formula & system & theory & remark & closest F–Cu contact distance to the surface [angstrom] & longest F–Cu bond length to the surface [angstrom] & vertical distance above the highest heavy atom of the adsorbate-free surface [angstrom] \\
\hline
clean Cu(111) & F atom (bonded to 3 Cu of the surface) of the adsorbed product of the step MoF6 → MoF5* + F*, coverage 1.14 per nm² & r2SCAN+rVV10 & may be in another magnetic state; the product may have lower forms & 2.04 & 2.06 & 1.4 \\